Calculated properties

HSE06 gives a $\mathrm{Al_{Zn}}$-$\mathrm{O_{i}}$ pair in ZnGaInO$_{4}$ (P2/m, monoclinic) (Ga and Zn ordered in rows, charge 0, spin 1/2, about C1 symmetry, nucleus: Zn with 5 O at 2.00 to 2.22 Å, 2.38 Å from the atom with the most spin) (remark: this charge is never the stable one; the isotropic part lacks core polarization) a principal ⁶⁷Zn hyperfine value (smallest in size) of -4.85 MHz, a principal ⁶⁷Zn hyperfine value (middle in size) of -8.63 MHz and a principal ⁶⁷Zn hyperfine value (largest in size) of -10.1 MHz.

r2SCAN+rVV10 gives a freestanding (111)-oriented ZrO$_{2}$ thin film 5 cation layers thick, cut from the ferroelectric orthorhombic Pca2_1 phase (polar axis along c, under +1.5% biaxial strain, clean surfaces) (remark: not checked against measurements) an in-plane stress along the cell's 7.28 Å edge (of the equally strained bulk crystal, positive if tensile) of 4.81 GPa, an in-plane stress perpendicular to the cell's 7.28 Å edge (of the equally strained bulk crystal, positive if tensile) of 5.09 GPa and an in-plane shear stress magnitude along the cell's 7.28 Å edge (of the equally strained bulk crystal) of 0.48 GPa.

rev-vdW-DF2 with HSE06 band edges predicts that $\mathrm{Er_{Si}}$ in zinc-blende GeSi (atoms exchanged with reservoirs of the pure elements) (remark: the guest's 4f shell is frozen; not checked against measurements) has a formation energy with Fermi level in mid gap of 1.46 eV and a most stable charge with Fermi level in mid gap of -1 e.

r2SCAN molecular dynamics predicts that a recoiling O atom in SiO2 (α-quartz structure, bonded to 2 Si, 180-atom cell at 0 K, kicked along [-0.78 1 -0.22 -0.16], 89° from pointing at a bonded neighbour, on a line that passes 0.8 Å from the O atom 3.5 Å ahead, one trajectory after a recoil of 13.1 eV) has a number of vacant O sites left of 1, a number of vacant Si sites left of 0.00, a number of atoms left out of place (interstitial, shifted or on another element's site) of 3, a number of atoms that took a like atom's site of 0.00 and a final distance of the struck atom from its site of 3.2 Å.

LC-ωPBE-D3(BJ)/SMD//B3LYP-D4 gives the aqueous cleavage of the Si-Si bond of SiH2-SiH2 in the ring SiH2(SiH2)5 (a cluster model of amorphous silicon) by OH⁻ (3 further explicit waters, etchant at 1 mol/L, associative path) (remark: this method missed its lab check) a Gibbs energy of the product complex relative to the separated reactants (25 °C) of -42.0 kJ/mol.

r2SCAN+rVV10 gives tetragonal (P42/nmc) ZrO$_{2}$ co-doped with La on 6.25% and Y on 6.25% of the cation sites, with compensating vacancies on 3.12% of the O sites (stress-free, Zr$_{28}$La$_{2}$Y$_{2}$O$_{62}$ SQS supercell, one configuration) a density of 6.057 g/cm³ and an effective polar phonon frequency of 243 cm-1.

r2SCAN+rVV10//rev-vdW-DF2 gives the reaction Rh(CH3CH(CH2)CH3)F* → RhF* + CH3CH(CH2)CH3* on Al/Rh-terminated RhAl(110) (remark: the same calculation in rev-vdW-DF2 missed its lab check; further bonds break past the saddle) an activation barrier from the adsorbed reactant of 1.03 eV.

PBEsol gives Ta on Ga's site in α-Ga2O3 (R-3c) (charge +2) an on-site force constant of Ta (softest direction) of 29.4 eV/Å², an on-site force constant of Ta (intermediate direction) of 34.5 eV/Å² and an on-site force constant of Ta (stiffest direction) of 34.5 eV/Å².

r2SCAN+rVV10 predicts that wurtzite AlN with Hf on 6.25% of the cation sites and compensating vacancies on 2.08% of the cation sites ((0001) film at 0% biaxial strain, one quasi-random Al44Hf3N48 cell) (remark: not checked against measurements) has a lattice constant a of 3.138 Å and a lattice constant c of 4.995 Å.

PBEsol gives $\mathrm{Mo_{Al}}$ in zinc-blende AlAs (F$\bar{4}$3m, cubic) (charge state +1, 2 unpaired electrons) an on-site force constant of Mo (in any direction) of 14.6 eV/Å².

transition-state theory on rev-vdW-DF2//r2SCAN+rVV10 gives (cyclopentadienyl)trimethoxohafnium adsorbed on a full inhibitor layer of aniline (bound by aniline → C6H6N* + ½ H2; 1.9 per nm²), less one molecule per cell, on Ru (0001), bare (at a gas pressure of 10 Pa, in a 1.57 nm² simulation cell) (remark: not checked against measurements; with estimated vibrations) a log10 of the equilibrium fractional coverage by the intact molecule, ignoring reactions (250 °C) of -5.0.

rev-vdW-DF2 gives NH3 adsorbed on Ir(111) precovered with 1.9 acac per nm² (1.61 nm² cell, acac: acetylacetonate) a shortest bond from adsorbate N to surface Ir of 2.14 Å and a longest N-H bond length within the adsorbate of 1.04 Å.

r2SCAN+rVV10 gives wurtzite GaN with Y on 8.33% of the cation sites ((0001) film at -3% biaxial strain, one quasi-random Ga44Y4N48 cell, uniform polarization reversal through the layered hexagonal structure) a volume per cation site (at the transition state) of 24.73 Å³, a c/a ratio (at the transition state) of 1.854 and a calculated band gap (at the transition state) of 1.9 eV.

TASK on r2SCAN geometries predicts that Si (Fd-3m) with Al on 1.85% of the Si sites (9.2×10²⁰ cm⁻³) (periodic array of neutral dopants, at the undoped r2SCAN lattice, no spin-orbit coupling) (remark: not checked against measurements) has a Fermi level below the valence band edge (undoped host with as many holes in jellium) of 0.323 eV.

RPBE predicts that substitutional S on W sites at the (103)[010] symmetric tilt grain boundary of C11b-WSi$_{2}$ (1 solute atom per 1.00 nm²) (remark: not checked against measurements) has a segregation energy from a substitutional site in bulk WSi2 (negative if bound) (most stable site) of -1.24 eV.

rev-vdW-DF2 predicts that H* + BF* → B* + HF* on Mo(321) (remark: this method missed its lab check; only an estimate, as no saddle converged) has an activation barrier from the separately adsorbed reactants of 1.68 eV.